Compound & Symmetry & Case & Method & Remark & Result \\
\hline
Ba$_{4}$Mg$_{4}$As$_{3}$PO$_{2}$ & Amm2 & - & LDA & doubtful: it includes the strain energy of another functional's geometry & E$_{mix}$ (ref. Ba$_{2}$Mg$_{2}$As$_{2}$O and Ba$_{2}$Mg$_{2}$P$_{2}$O, both I4/mmm) 1.836 meV/atom \\
Na$_{2}$SrSnI$_{6}$ & R3 & - & GW (G0W0 from PBEsol) & - & theoretical largest spacing between adjacent energy levels near the Fermi level 4.261 eV; theoretical HOMO-LUMO gap 4.261 eV \\
MgBi2O4 & C2/m & (010) surface, 5.0 Å film & SevenNet-0+D3(BJ) (machine-learned potential) & - & specific surface energy 1.20 J/m^2 \\
LaPd$_{2}$GaGe & P4/nmm & - & rev-vdW-DF2 & - & average DOS within approximately ±0.2 eV of the Fermi level 0.638 states/eV per atom \\
K$_{2}$ScBiTe$_{4}$ & P2/m & - & DD-RSH-CAM & - & theoretical largest spacing between adjacent energy levels near the Fermi level 2.117 eV; theoretical HOMO-LUMO gap 2.117 eV \\
W2TiMoTe8 & P-6m2 & neutral Te vacancy (site 4 of 4), 36-atom cell & r2SCAN+rVV10 & - & average DOS within approximately ±0.4 eV of the Fermi level 0.132 states/eV per atom \\
AgCu$_{2}$Zn$_{3}$ (110) surface & P4/mmm & 6.0 Å thick film & WC & - & specific surface energy 1.63 J/m^2 \\
SnGe$_{2}$N$_{4}$ & Fd-3m & neutral point defect V$_\text{Ge}$, supercell size: 28 atoms, reference: pure elements & LDA & doubtful: it includes the strain energy of another functional's geometry & formation energy E$_{f}$ 8.52 eV \\
Ge$_{3}$Sn$_{2}$Pb$_{3}$ & Fmm2 & - & AM05 & - & average DOS within approximately ±0.4 eV of the Fermi level 0.201 states/eV per atom \\
CsUO$_{3}$Cl & P2$_{1}$/m & - & r2SCAN & - & direction-averaged optical dielectric constant 3.300; orientationally averaged refractive index in the long-wavelength limit 1.817 \\
InAl$_{2}$AsSb$_{2}$ (010) surface & Imm2 & 6.5 Å thick film & r2SCAN+rVV10 & - & EA 4.93 eV \\
CoNi$_{2}$Zn (11-20) surface & R-3m & 5.0 Å thick film & PBEsol & - & work function φ 4.55 eV \\
AuAlS$_{2}$ (11-20) surface & R-3m & 12.3 Å thick film & WC & - & EA 4.19 eV \\
La$_{3}$ZnIn$_{2}$ (110) surface & P4/mmm & 8.0 Å thick film & PBEsol & - & work function φ 3.21 eV \\
VWIrRh5 & Amm2 & - & rev-vdW-DF2 & - & theoretical VBM–CBM gap 0.00 eV \\
La$_{2}$Pd$_{6}$B & R-3m & point defect P$_\text{B}$, 1-in-4 replacement & PBEsol & - & average DOS within approximately ±0.4 eV of the Fermi level 0.331 states/eV per atom \\